Calculations on HfNb2TiO8 (space group P2/m) with DFT-PBEsol yield a density of states N(E) averaged over approximately EF ± 0.4 eV of 0.444 states/eV per atom, a spin polarization near the Fermi level of 29.02 % and a maximum atom-resolved spin moment of 0.522 μ_B.
With hybrid DFT (HSE06), we obtain for Au₉CuNi₂ (space group Cmmm) a density of states N(E) averaged over approximately EF ± 0.4 eV of 0.312 states/eV per atom.
With DFT-PBEsol, we obtain for Hf₂O₈TiV (space group Pmm2) (at 4.5 GPa) a density of states N(E) averaged over approximately EF ± 0.4 eV of 0.237 states/eV per atom, a spin polarization near the Fermi level of 78.03 % and a maximum atom-resolved spin moment of 0.840 μ_B.
Calculations on C₂Cr₃N₄W₃ (space group P3m1) (on the lattice of Nb3Cr3C2N4) with TPSS yield a density of states N(E) averaged over approximately EF ± 0.4 eV of 0.570 states/eV per atom, a spin polarization near the Fermi level of 30.48 % and a maximum atom-resolved spin moment of 2.754 μ_B.